| Formula | Space group | System | Functional | Remark | Result |
|---|---|---|---|---|---|
| RuCoAl2 | I4/mmm | Pt substituting for Ru, 12.5% Pt | DFT (PBEsol) | doubtful | density of states within about 0.4 eV of the Fermi energy 0.411 states/eV per atom |
| MgGeNSb | P3m1 | - | DFT (PBE) | - | density of states within about 0.4 eV of the Fermi energy 0.080 states/eV per atom |
| GaB5N5P | P3m1 | neutral B vacancy (site 1 of 5), 48-atom cell | r²SCAN+rVV10 | - | density of states within about 0.4 eV of the Fermi energy 0.038 states/eV per atom |
| alpha-Ti | - | neutral single vacancy (V_Ti), 36-atom simulation cell | DFT (PBE) | - | density of states within about 0.4 eV of the Fermi energy 1.297 states/eV per atom |
| AlBSb2 | R3m, no. 160 | - | r²SCAN+D4 | - | density of states within about 0.4 eV of the Fermi energy 0.046 states/eV per atom |
| PtPdSi2 | P21/m | - | rev-vdW-DF2 | - | density of states within about 0.4 eV of the Fermi energy 0.265 states/eV per atom |
| AuSn2In2 | C2, no. 5 | - | DFT-LDA | - | density of states within about 0.4 eV of the Fermi energy 0.413 states/eV per atom |
| In2Ga4PSb5 | Pm, no. 6 | Cd atom occupying an In lattice site (Cd_In) (next to 4 Sb), site fraction 1/4 | DFT (PBE) | - | density of states within about 0.4 eV of the Fermi energy 0.158 states/eV per atom |
| TiSnSe4 | P2_1/m, no. 11 | - | PBE+D3(BJ) | doubtful: the average over energy may be far from the value at the Fermi level itself, and can even change the other way | density of states within about 0.4 eV of the Fermi energy 0.289 states/eV per atom |
| WS3 | Imma, no. 74 | - | RPBE | - | density of states within about 0.4 eV of the Fermi energy 0.522 states/eV per atom |
| Ta2NbCN2 | Amm2, no. 38 | Zr atom occupying a Ta lattice site (Zr_Ta), with 25% zirconium | revPBE | - | density of states within about 0.4 eV of the Fermi energy 0.335 states/eV per atom |
| NbSiC2 | P3m1 | In substituting for Nb, 1 in 9 | DFT (PBEsol) | - | density of states within about 0.4 eV of the Fermi energy 0.360 states/eV per atom |
| PdSe2 | Pa-3 | - | r2SCAN meta-GGA | - | density of states within about 0.4 eV of the Fermi energy 0.534 states/eV per atom |
| Ge2SiC | P3m1, no. 156 | neutral native Si interstitial (Si_i), 36-atom simulation cell | SCAN | - | density of states within about 0.4 eV of the Fermi energy 0.180 states/eV per atom |
| TaWO4 | Cmmm, no. 65 | - | DFT (PBE) | doubtful: the cell's symmetry or starting geometry may have kept it from a lower structure | density of states within about 0.4 eV of the Fermi energy 0.406 states/eV per atom |
| HfVS4 | C2/m, no. 12 | - | PBE+D3(BJ) | - | density of states within about 0.4 eV of the Fermi energy 0.490 states/eV per atom; spin polarization ratio near the Fermi energy 69.95 %; largest atomic spin magnetic moment 0.926 μ_B |
| Cd2SSe | R-3m, no. 166 | Cl atom occupying a S lattice site (Cl_S), with 14.3% chlorine | LDA (VWN) | - | density of states within about 0.4 eV of the Fermi energy 0.084 states/eV per atom |
| Ni2TlS2 | I4/mmm, no. 139 | neutral Tl vacancy (V_Tl), 25-atom simulation cell | DFT (PBEsol) | - | density of states within about 0.4 eV of the Fermi energy 0.980 states/eV per atom |
| Ta3Se4S2 | - | nanosheet | r2SCAN meta-GGA | - | density of states within about 0.4 eV of the Fermi energy 0.433 states/eV per atom |
| Hf2SSe2Te | P3m1, no. 156 | neutral Se on the Te site (Se_Te), 24-atom simulation cell | r²SCAN+D3(BJ) | doubtful | density of states within about 0.4 eV of the Fermi energy 0.089 states/eV per atom |
| InGaBi2 | R-3m | Ge substituting for In, 1 in 7 | DFT (PBE) | - | density of states within about 0.4 eV of the Fermi energy 0.589 states/eV per atom |
| HfZrCN | R3m | Bi substituting for Zr, 25% Bi | DFT (PBE) | - | density of states within about 0.4 eV of the Fermi energy 0.209 states/eV per atom |
| IrO2 | P4_2/mnm, no. 136 | P atom occupying an O lattice site (P_O), site fraction 1/16 | optB88-vdW | - | density of states within about 0.4 eV of the Fermi energy 0.483 states/eV per atom |
| Hf3NbN4 | C2/m | - | DFT (PBEsol) | - | density of states within about 0.4 eV of the Fermi energy 0.326 states/eV per atom |
| CrN | I4/mmm, no. 139 | neutral N vacancy (V_N), 32-atom simulation cell | LAK | doubtful | density of states within about 0.4 eV of the Fermi energy 0.116 states/eV per atom; spin polarization ratio near the Fermi energy -4.64 % |
| Ta2NbC3 | P-3m1, no. 164 | neutral Ta vacancy (V_Ta), 24-atom simulation cell | DFT (PBEsol) | - | density of states within about 0.4 eV of the Fermi energy 0.290 states/eV per atom |
| InLiO | P4/mmm, no. 123 | Mg atom occupying a Li lattice site (Mg_Li), ε_biaxial = -1.5%, strain plane (001) in the ordered-cell basis, Mg doping level 25% | optB88-vdW | - | density of states within about 0.4 eV of the Fermi energy 0.154 states/eV per atom |
| tetragonal perovskite CsAgF3 | - | Cl atom occupying a F lattice site (Cl_F) (6-fold site), with 16.7% chlorine | DFT-LDA | - | density of states within about 0.4 eV of the Fermi energy 0.158 states/eV per atom |
| Si2GeSn | P3m1, no. 156 | neutral Sn on the Si site (Sn_Si) (next to 3 Ge and 1 Si), 32-atom simulation cell | DFT (PBE) | - | density of states within about 0.4 eV of the Fermi energy 0.091 states/eV per atom |
| TaMoN | P4/nmm | P substituting for N, 1 in 8 | r2SCAN meta-GGA | - | density of states within about 0.4 eV of the Fermi energy 0.264 states/eV per atom |
| HfNbS4 | P-3m1, no. 164 | - | optB88-vdW | - | density of states within about 0.4 eV of the Fermi energy 0.339 states/eV per atom |
| InGaTe2 | R-3m, no. 166 | Ge atom occupying a Ga lattice site (Ge_Ga), site fraction 1/7 | DFT (PBE) | - | density of states within about 0.4 eV of the Fermi energy 0.432 states/eV per atom |